When the reaction Ru(cymene)(tmm)* → Ru(cyclo[C(CH(CH3)2)CHCHC(CH2)CHCH])(tmm)* + H* on Ru(0001) precovered with 7.5 O per nm² (1.59 nm² cell, cymene: p-cymene, tmm: trimethylenemethane) is calculated with rev-vdW-DF2 (remark: this method missed its lab check on clean surfaces' barriers; the barrier may be too high, as the path starts above the reactants' lowest state; any barrier to entering the layer is left out), the energy of the transition state relative to the gas-phase reactant is -0.87 eV.
When *MoOF4 → *MoOF3 + *F on CH3*-precovered Mo(110), 7.1 CH3* nm⁻² (surface cell area 1.12 nm²) is calculated with rev-vdW-DF2 (remark: this method missed its lab check on clean surfaces' barriers; the barrier may be too high, as the path starts above the reactants' lowest state; the layer rearranges into a higher form than its reference, and a lower one may exist; any barrier to entering the layer is left out), the energy of the transition state relative to the gas-phase reactant is -1.38 eV.
When *(CH3)3CNH2 → *CH3C(CH2)(CH3)NH2 + *H on CH2CHCH2*-precovered Rh(111), 3.0 CH2CHCH2* nm⁻² (surface cell area 1.01 nm²) is calculated with optB88-vdW//rev-vdW-DF2 (remark: the same calculation in rev-vdW-DF2 missed its lab check on clean surfaces' barriers; any barrier to entering the layer is left out), the energy of the transition state relative to the gas-phase reactant is 0.22 eV.
When the reaction IrCp(CO)2* → Ir(cyclo[CCHCHCHCH])(CO)2* + H* on Ir(100) is calculated with r²SCAN+rVV10//rev-vdW-DF2 (remark: the same calculation in rev-vdW-DF2 missed its lab check; it probably has a faster way to split), the energy of the transition state relative to the gas-phase reactant is -4.68 eV.